First-principles data

SiI₂OC(CH₃)(CHC(CH₃)(O))(ads) → SiIOC(CH₃)(CHC(CH₃)(O))(ads) + I(ads) on NiSi(111) (Ni/Si-terminated) | harmonic transition-state theory on RPBE//rev-vdW-DF2 (remark: no saddle was found on the path) | log10 of the forward rate constant in s⁻¹ (200 °C): 11.7 | log10 of the forward rate constant in s⁻¹ (300 °C): 12.2 | log10 of the forward rate constant in s⁻¹ (400 °C): 12.5 | log10 of the backward rate constant in s⁻¹ (300 °C, per site at unit coverages): 8.7
InGaZnO₄ [P2/m, no. 10], Fᵢ-Hᵢ pair, Ga and Zn ordered in rows, charge +1, spin 1/2, about C1 symmetry, nucleus: Zn with 4 O at 1.96 to 2.02 Å, 2.02 Å from the atom with the most spin | HSE06 (remark: a lower, rearranged state exists; the isotropic part lacks core polarization) | principal ⁶⁷Zn hyperfine value (smallest in size): -10.7 MHz | principal ⁶⁷Zn hyperfine value (middle in size): -11.9 MHz | principal ⁶⁷Zn hyperfine value (largest in size): -14.2 MHz
Al(Me-amd)(C2H5)2 adsorbed on Al-terminated RuAl(100), Me-amd: N,N'-dimethylacetamidinate | rev-vdW-DF2 (remark: this method missed its lab check) | adsorption energy (negative if bound): -1.92 eV | formation energy (against Al(s), CH4(g), NH3(g) and H2(g)): 4.21 eV
oxygen vacancy (V_O) close to the interface between amorphous SiO₂ and amorphous InGaZnO₄, 5.6 Å from interface 1 in a-SiO₂, coordinated by 2 Si | TASK (remark: one site in one model; shallow levels aren't counted) | stable charge with the Fermi level at the VBM of amorphous InGaZnO4: 2 e | stable charge with the Fermi level at the CBM of amorphous InGaZnO4: 1 e
RuSi [Pm3̄m, no. 221], under uniaxial tension along [100], all other stress components relaxed | r2SCAN | lowest phonon frequency (over a small supercell's wavevectors without the translations, negative if imaginary, at 7.5% tensile strain): 1.67 THz
OH-terminated α-Al₂O₃(0001) with 15.3 bridging OH nm⁻², band of the Al-O stretch of OH bonded to two Al (mixed with the motion of the slab's own bonds; 3 modes per cell) at the reacting site after the step O-H* + HfCl4 → O-HfCl3* + HCl, A_cell = 1.4 nm² | PBEsol (remark: such values missed their lab check in r2SCAN+rVV10; the product may have lower forms; less sure, as it couples to atoms that were held) | harmonic wavenumber (intensity-weighted mean): 679 cm-1
polar orthorhombic (Pca21) Hf0.5Zr0.5O2 with Ca on 3.12% of the cation sites and compensating vacancies on 1.56% of the O sites, (001) film at -1% biaxial strain, one quasi-random Zr16Hf15CaO63 cell, uniform polarization reversal through the tetragonal structure | PBEsol (remark: the same calculation in r2SCAN+rVV10 missed its lab check; real films switch at far lower fields) | intrinsic coercive field from the path's steepest slope (forward): 9.9 MV/cm | intrinsic coercive field from the path's steepest slope (backward): 8.3 MV/cm
the gas-phase ion-pair formation e⁻ + SbFCl2 → SbCl2⁺ + F⁻ + e⁻ | B2GP-PLYP-D3(BJ)//ωB97X-D3(BJ) (remark: not checked against measurements) | thermochemical threshold energy at 0 K: 9.52 eV